DFT results

formula & space group & case & method & result \\
\hline
PdCo$_{3}$Fe$_{4}$ & Im$\bar{3}$m & [001]–[110] shear strain: +1.2% & MACE-MPA-0 (machine-learned potential) & energy difference ΔE with respect to the unstrained lattice 0.767 meV atom⁻¹; shear stress τ 1.666 GPa \\
Ti$_{2}$LaKO$_{6}$ & Amm2 & [100]–[001] shear strain: +2.25% & PBE & energy difference ΔE with respect to the unstrained lattice 1.651 meV atom⁻¹; shear stress τ 1.948 GPa \\
ordered In$_{0.5}$Ga$_{0.5}$Se & R3m & under uniaxial strain of +2.4% in the [11$\bar{2}$0] direction & PBE+D3(BJ) & energy difference ΔE with respect to the unstrained lattice 2.845 meV atom⁻¹; uniaxial stress σ (positive in tension) 1.467 GPa \\
In$_{6}$Te$_{3}$Se$_{2}$S & Cm & [010]–[001] shear strain: +3.38% & PBE+D3(BJ) & energy difference ΔE with respect to the unstrained lattice 0.984 meV atom⁻¹; shear stress τ 0.293 GPa \\
ZrI4 & C2/c & -0.75% biaxial strain in the (001) plane & PET-OMAD-S+D3(BJ) (machine-learned potential) & energy difference ΔE with respect to the unstrained lattice 0.452 meV atom⁻¹; average of the two in-plane principal stresses (tension taken as positive) -0.296 GPa \\
SnGeSSe & Pmc21 & +1.5% uniaxial strain along [001] & LDA & energy difference ΔE with respect to the unstrained lattice 1.078 meV atom⁻¹; uniaxial stress σ (positive in tension) 1.016 GPa \\
TlMo$_{3}$Te$_{3}$ & P6$_{3}$/m & -1.5% (10$\bar{1}$0) biaxial strain & SevenNet-l3i5 (machine-learned potential) & energy difference ΔE with respect to the unstrained lattice 3.312 meV atom⁻¹; average of the two in-plane principal stresses (tension taken as positive) -1.333 GPa \\
ordered BaZr$_{0.5}$Ti$_{0.5}$O$_{3}$ & Fm$\bar{3}$m & under uniaxial strain of -1% in the [111] direction & r2SCAN & energy difference ΔE with respect to the unstrained lattice 1.290 meV atom⁻¹; uniaxial stress σ (positive in tension) -2.729 GPa \\